Calculated properties

LaCl3(10-10), reaction La* + 3 Cl* + 3 HCOOH(g) → La vacancy + La(HCOO)3(g) + 3 HCl(g) at a top La atom (originally bonded to 8 Cl), 1.96 nm² cell by RPBE//r²SCAN+rVV10 (remark: r2SCAN+rVV10 missed its lab check on which materials etch) => ΔE_overall per atom removed 2.18 eV
reaction Al(CH3CH(CH2)CH3)3* → Al(CH3CH(CH2)CH3)2* + CH3CH(CH2)CH3* on Al/Cu-terminated θ-CuAl2(101) by harmonic transition-state theory on RPBE//rev-vdW-DF2 (remark: the reactant is unbound in this method, so this means little) => log₁₀ of the forward rate constant kf (s⁻¹) at 200 °C 9.5, log₁₀ of the forward rate constant kf (s⁻¹) at 300 °C 9.9, log₁₀ of the forward rate constant kf (s⁻¹) at 400 °C 10.2
gaseous Pt(CH3CH2O)F5 by ωB97X-D3(BJ) => electric dipole magnitude 7.81 D
monoclinic HfO2 (space group P21/c), Ba on Hf's site next to W on Hf's site, charge +1, spin 1/2, about C1 symmetry, nucleus: W with 7 O at 1.79 to 2.25 Å, part of the defect, 4.68 Å from the atom with the most spin by DD-PBE0 on HSE06 geometries (remark: transition-metal guests' couplings missed their lab check; a lower, rearranged state exists; the isotropic part lacks core polarization) => dipolar hyperfine constant T(¹⁸³W) (A∥ = A_iso + 2T) 0.04 MHz
Mo (space group Im-3m), interstitial H paired with Si substituting for Mo, 108-site supercell, pair separation 2.89 Å, 2 common host neighbors, H coordinated by 4 Mo by DFT (r2SCAN) => change in total relaxation volume on association of the two defects 0.1 Å³, largest displacement among the host lattice atoms 0.08 Å, q_Bader(Si) -0.54 e, shortest Si-Mo interatomic distance 2.71 Å, off-center displacement of Si 0.05 Å, q_Bader(H) -0.52 e
hexagonal La2O3, Hf-Hf pair (Hf_La–Hf_La), charge +1, spin 1/2, about C1 symmetry, nucleus: La with 7 O at 2.38 to 2.73 Å, 3.99 Å from the atom with the most spin by DD-PBE0 on HSE06 geometries (remark: this charge is never the stable one; the isotropic part lacks core polarization) => ¹³⁹La isotropic hyperfine coupling constant 23.1 MHz, b(¹³⁹La) (A∥ = a_iso + 2b) -0.49 MHz
(01-12) surface of InF3, reaction In* + 3 F* + DME(g) → In vacancy + InF3(DME)(g) (DME = 1,2-dimethoxyethane) at a top In atom (originally bonded to 6 F), A = 1.17 nm² per surface cell by r²SCAN+rVV10 (remark: not checked against measurements) => ΔE_overall per atom removed 3.28 eV
fluorinated bixbyite In2O3(111) with a bridging fluorine density of 3.4 × 10¹⁴ cm⁻², C atom (in C5HF6O2; bonded to H and 2 C) of reacted hexafluoroacetylacetone (enol) (split into C5HF6O2 (on In) and H (on O)), adsorbed at an areal density of 0.56/nm² by PBEsol ΔSCF on r²SCAN+rVV10 geometries (remark: not checked against measurements; other products may be lower) => C 1s binding energy minus that of C attached to H and 2 C in gas-phase hexafluoroacetylacetone -1.39 eV